Calculated properties

With r2SCAN meta-GGA, we obtain for La3NiBi (space group Pnma) an E$_{form}$ of -0.69 eV per atom.
With r2SCAN meta-GGA, we obtain for the (20$\bar{2}$1) surface plane of hexagonal Os$_{3}$Ir (space group P6$_{3}$/mmc) a surface formation energy of 3.47 J m-2.
Calculations on monoclinic SrCa$_{2}$N$_{2}$ (space group C2/m) with HSE06 hybrid DFT yield a calculated direct band gap of 1.09 eV.
Calculations on a neutral Te vacancy in Mg9Zn3As4Te6 (space group P3m1) (Te-rich) with r2SCAN+rVV10 yield an energy of formation of 3.65 eV.
With r2SCAN meta-GGA, we obtain for tetragonal Cu$_{2}$Au$_{5}$In (space group I4/mmm) an E$_{form}$ of -0.06 eV per atom.
Calculations on the (130) surface plane of orthorhombic LaNi$_{4}$Si (space group Cmmm) (spin-restricted) with r2SCAN meta-GGA yield a work function Φ of 3.91 eV.
With r2SCAN+rVV10, we obtain for monoclinic PdAuBi$_{3}$ (space group P2$_{1}$/m) a maximum zone-center phonon frequency without the nonanalytic correction of 144 cm⁻¹.
Calculations on the (121) surface plane of orthorhombic Hf$_{3}$Ge$_{2}$As$_{4}$ (space group Pnma) with r2SCAN+rVV10 yield a work function Φ of 4.24 eV.
With r2SCAN meta-GGA, we obtain for the (21$\bar{3}$1) surface plane of rhombohedral Mo$_{3}$NiSi$_{4}$ (space group R3) (spin-restricted) a surface formation energy of 2.06 J m-2.
Calculations on the (20$\bar{2}$1) surface plane of hexagonal AuHf$_{3}$N$_{2}$ (space group P6$_{3}$/mmc) with r2SCAN meta-GGA yield a surface formation energy of 1.80 J m-2.
With r2SCAN+rVV10, we obtain for orthorhombic AgAlI$_{4}$ (space group Pnma) an E$_{form}$ of -0.60 eV per atom.
Calculations on the (101) surface plane of tetragonal LuSc$_{2}$WRu$_{4}$ (space group P4/mmm) with r2SCAN meta-GGA yield a surface formation energy of 2.51 J m-2.
Calculations on the (100) surface plane of orthorhombic ScRh$_{5}$Al$_{7}$ (space group Imm2) with DFT (PBEsol) yield a surface formation energy of 1.84 J m-2.
With r2SCAN meta-GGA, we obtain for the (110) surface of Hf2PdN (space group P4/nmm) a surface formation energy of 1.53 J m-2.
Calculations on the (001) surface plane of triclinic Tb$_{7}$Cu$_{3}$Te$_{12}$ (space group P1) with r2SCAN+rVV10 yield a surface formation energy of 0.30 J m-2.
With r2SCAN meta-GGA, we obtain for monoclinic RuOsSi$_{2}$ (space group P2$_{1}$) an E$_{form}$ of -0.53 eV per atom.
With r2SCAN meta-GGA, we obtain for the (110) surface plane of monoclinic WMoC (space group P2$_{1}$/c) a surface formation energy of 2.70 J m-2.
Calculations on the (211) surface of Li2MgSnSe4 (space group I-42m) with r2SCAN+rVV10 yield a surface formation energy of 0.66 J m-2.
With r2SCAN meta-GGA, we obtain for the (100) surface plane of orthorhombic Li$_{3}$Zn$_{2}$Be$_{2}$Al$_{3}$S$_{10}$ (space group Pna2$_{1}$) a surface formation energy of 0.49 J m-2.
Calculations on Hf2TaNbC4 (space group R-3m) with r2SCAN meta-GGA yield a bulk modulus K of 286 GPa.
Calculations on triclinic Sr$_{10}$PbBi$_{4}$HfO$_{24}$ (space group P$\bar{1}$) with HSE06 hybrid DFT yield a calculated band-gap energy of 2.35 eV.
Calculations on the (001) surface plane of orthorhombic ZrIrAu (space group Cmcm) with r2SCAN meta-GGA yield a surface formation energy of 1.29 J m-2.
Calculations on rhombohedral CaTiO$_{3}$ (space group R3c) with the study of doping limits (r2SCAN, against HSE06's band edges) yield an n-type Fermi-level limit below E$_{C}$ of -0.56 eV.
Calculations on monoclinic Na$_{4}$YNbO$_{6}$ (space group C2) with DFT (PBEsol) yield a ρ$_{calc}$ of 4.08 g/cm^3 and an energy above the convex hull of competing phases of 2 meV per atom.
With r2SCAN+rVV10, we obtain for cubic ZrTaRu$_{2}$ (space group Fm$\bar{3}$m) an E$_{form}$ of -0.51 eV per atom.
Calculations on pyrochlore Y2Ge2O7 (space group Fd-3m) (ion: Cu, by: interstitial, directions: 1) with a search for hops corrected in HSE06 (with a learned potential, which alone relaxed some or all structures) yield a lowest barrier to long-range interstitial Cu migration with the HSE06 hybrid functional of 1.96 eV.
Calculations on the (010) surface plane of monoclinic InGa$_{2}$AlO$_{6}$ (space group C2/c) with r2SCAN meta-GGA yield a surface formation energy of 1.34 J m-2.
With r2SCAN meta-GGA, we obtain for tetragonal LiCoPt$_{2}$ (space group P4/mmm) a calculated band-gap energy of 0.00 eV.
With r2SCAN+rVV10, we obtain for Pb5Ti4O13 (space group Pmmn) a magnetic moment per atom of 0.00 μB/atom.
Calculations on a Cu$_{i}$ center in tetragonal HfSiO$_{4}$ (space group I4$_{1}$/amd) with the study of a defect (r2SCAN, against HSE06's band edges) yield a defect formation energy at mid-gap under the most favorable growth conditions of 3.47 eV and a copper interstitial defect formation energy relative to the pure element, with the Fermi level at midgap of 3.47 eV.
Calculations on monoclinic As$_{2}$Te$_{3}$ (space group P2$_{1}$/c) with r2SCAN+rVV10 yield an E$_{form}$ of 0.02 eV per atom. Experiment gives As2Te3 (C2/m) a formation enthalpy of -9 kcal/mol (298 K).
Calculations on KHf20Ta6C24Se4 (space group Pm) with r2SCAN meta-GGA yield a ρ$_{calc}$ of 11.70 g/cm^3, an energy above the convex hull of competing phases of 41 meV per atom, an atomisation energy per atom of 7.76 eV per atom and a Fermi-level density of states of 0.18 per eV per atom.